According to r2SCAN+U, tungsten dioxide (space group No. 136) has a 298 K rms displacement ⟨u_c²⟩^(1/2) of tungsten atoms of 0.046 Å, a 298 K rms displacement ⟨u_⊥c²⟩^(1/2) of tungsten atoms of 0.054 Å, a 298 K rms displacement ⟨u_c²⟩^(1/2) of oxygen atoms of 0.063 Å and a 298 K rms displacement ⟨u_⊥c²⟩^(1/2) of oxygen atoms of 0.073 Å. According to r2SCAN, L10 FePt (space group P4/mmm) has a relative change in cell parameter a (%) for a relative volume change of 1% of 0.34 and a relative change in cell parameter c (%) for a relative volume change of 1% of 0.33.